crystal; symmetry; case; functional; calculated band gap [eV]
AgPbIrH6; P3m1; -; HSE06; 2.47
Ge₄SnSSe₄; R3m; +0.75% [11̄00] uniaxial strain; HSE06; 0.58
PdPtGe; P4/nmm; on the lattice of PdNiGe; HSE12s+SOC; 0.00
CsK₂Ag₃Sb₂; R3̄m; in the RbK₂Ag₃Sb₂ lattice; LDA; 0.68
MgIn₂Se₄; P4̄2m; -; RS-DDH+SOC; 2.13
TiN₂O₆F₂; P3̄; -; HSE06+D3; 4.38
Sr2LuAsO6; Fm-3m; -; DSH; 7.05
KNaZn3O4; Cm; -; HSE06; 2.85